Simulation summary

When a two-dimensional crystal of TaMoSeS3 is calculated with r2SCAN, the DOS within ~0.4 eV of EF is 0.483 states/eV per atom and the alloy formation energy referenced to the corresponding TaMoSe4 and TaMoS4 sheets is 8.964 meV per atom. When a sheet of Sb2SeSTe [P2/m] (2 layers) is calculated with LDA, the E_vac − E_CBM is 4.84 eV. When the (10-10) surface of alpha-Zr [P63/mmc] (11.0 Å film) is calculated with EAM (force field), the surface energy γ is 1.54 J m⁻². Measurements on Zr (α (hcp), P63/mmc) find a mean surface energy of 1.9 J/m². We ran WC on the Li_i^{0} defect in calcite (calcium carbonate) (40-atom supercell) and found that its net spin magnetization integrated over the cell is 1 μ_B and its highest spin moment of any atom is 0.439 μ_B.